Computed values

crystal; symmetry; case; theory; remark; result
Sc₄In₂N; I4/mmm, tetragonal; -; HSE06 hybrid DFT; -; density of states within about 0.2 eV of the Fermi energy 0.458 states/eV per atom
Zr₄CN₃; Amm2, orthorhombic; in the unit cell of Nb₄CN₃; r2SCAN meta-GGA; -; density of states within about 0.2 eV of the Fermi energy 0.545 states/eV per atom
Mg₃Y₂Mn; P4/mmm, tetragonal; -; DFT (PBEsol); -; "density of states within about 0.2 eV of the Fermi energy 0.962 states/eV per atom; degree of spin polarisation around EF -3.63 %; arithmetic mean of the Voigt and Reuss shear moduli 22.31 GPa; VRH Young's modulus 57.54 GPa; C11 58.71 GPa; C12 34.40 GPa"
ZnAu₂Al; P6₃/mmc, hexagonal; in the unit cell of MgAu₂Al; DFT (PBEsol); -; density of states within about 0.2 eV of the Fermi energy 0.201 states/eV per atom
Pd7Te; Fm-3m; -; HSE12; -; density of states within about 0.2 eV of the Fermi energy 0.695 states/eV per atom
CaCu₅Si; P4/mmm, tetragonal; -; optB88-vdW; -; density of states within about 0.2 eV of the Fermi energy 0.267 states/eV per atom
BaCaZnAg; Amm2, orthorhombic; -; HSE06 hybrid DFT; -; "density of states within about 0.2 eV of the Fermi energy 0.602 states/eV per atom; average vF 4.494 10⁵ m/s"
fluorite-type AuIn₂; -; [110] axis strained uniaxially by +0.75%; DFT (PBEsol); -; "density of states within about 0.2 eV of the Fermi energy 0.344 states/eV per atom; average vF 11.57 10⁵ m/s; strain energy per atom 0.039 meV per atom; uniaxial stress (tension positive) 0.259 GPa"
Ti₃N; P6₃22, hexagonal; -; r2SCAN meta-GGA; doubtful: the average over energy may be far from the value at the Fermi level itself, and can even change the other way; density of states within about 0.2 eV of the Fermi energy 0.473 states/eV per atom
MgRu2Ge2; I4/mmm; -; HSE06 hybrid DFT; -; "density of states within about 0.2 eV of the Fermi energy 0.124 states/eV per atom; arithmetic mean of the Voigt and Reuss shear moduli 40.17 GPa; VRH Young's modulus 110.3 GPa; C11 206.2 GPa; C12 132.9 GPa; C13 104.0 GPa"
Pd₅AuCu₂; I4/mmm, tetragonal; -; rev-vdW-DF2; -; density of states within about 0.2 eV of the Fermi energy 0.892 states/eV per atom
kotulskite (palladium monotelluride); -; [0001] axis strained uniaxially by -2.25%; HSE06 hybrid DFT; -; "density of states within about 0.2 eV of the Fermi energy 0.386 states/eV per atom; average vF 6.965 10⁵ m/s; strain energy per atom 4.050 meV per atom; uniaxial stress (tension positive) -2.811 GPa"
MoPt; Amm2, orthorhombic; -; AM05; -; density of states within about 0.2 eV of the Fermi energy 0.709 states/eV per atom
YGe₃; Cmcm, orthorhombic; [010] axis strained uniaxially by -1%; HSE06 hybrid DFT; -; "density of states within about 0.2 eV of the Fermi energy 0.261 states/eV per atom; strain energy per atom 0.868 meV per atom; uniaxial stress (tension positive) -1.285 GPa"
rock-salt niobium carbide; Fm3̄m, cubic; under biaxial strain of +2% in the (110) plane; DFT (PBEsol); -; "density of states within about 0.2 eV of the Fermi energy 0.372 states/eV per atom; average vF 7.897 10⁵ m/s; direction-averaged Drude plasma frequency 7.383 eV; ρ0λ averaged over transport directions 7.282 10⁻¹⁶ Ω m²; ⟨σ∥⟩ (tension positive) 11.96 GPa"
Ti₂HfN₃; Immm, orthorhombic; in the unit cell of Ti₂NbN₃; HSE06 hybrid DFT; -; density of states within about 0.2 eV of the Fermi energy 0.299 states/eV per atom
Zr₂SSeTe₂; P3m1, trigonal; [112̄0] axis strained uniaxially by +1.6%; HSE06+D3(BJ); -; "density of states within about 0.2 eV of the Fermi energy 0.173 states/eV per atom; strain energy per atom 1.866 meV per atom; uniaxial stress (tension positive) 1.449 GPa"
YCoC₂; Amm2, orthorhombic; -; r2SCAN meta-GGA; -; "density of states within about 0.2 eV of the Fermi energy 0.357 states/eV per atom; average vF 2.340 10⁵ m/s; arithmetic mean of the Voigt and Reuss shear moduli 102.6 GPa; VRH Young's modulus 258.5 GPa; polycrystalline Poisson's ratio ν (Hill average) 0.259; polycrystalline longitudinal sound velocity 7.271 km s⁻¹"
Ir₅Pt; Cmmm, orthorhombic; +2% biaxial (001) strain at constant perpendicular cell length; DFT (PBEsol); -; "density of states within about 0.2 eV of the Fermi energy 1.068 states/eV per atom; strain energy per atom 28.16 meV per atom; ⟨σ∥⟩ (tension positive) 14.93 GPa"
NbHfB₂; Amm2, orthorhombic; -; DFT-LDA; -; "density of states within about 0.2 eV of the Fermi energy 0.350 states/eV per atom; average vF 5.061 10⁵ m/s"
ZnCuAg₄; C2/m, monoclinic; -; HISS; -; density of states within about 0.2 eV of the Fermi energy 0.223 states/eV per atom
VPtGe; P2₁/m, monoclinic; -; HSE06 hybrid DFT; -; density of states within about 0.2 eV of the Fermi energy 0.327 states/eV per atom
CaIr₂SiGe; I4mm, tetragonal; -; vdW-DF-cx; -; density of states within about 0.2 eV of the Fermi energy 0.280 states/eV per atom
delta-AuSn; P63/mmc; -; AM05; -; "density of states within about 0.2 eV of the Fermi energy 0.318 states/eV per atom; average vF 11.44 10⁵ m/s; direction-averaged Drude plasma frequency 7.388 eV; free-carrier plasma energy in the ab plane 7.607 eV; c-axis Drude plasma frequency 6.930 eV; ρ0λ averaged over transport directions 10.89 10⁻¹⁶ Ω m²"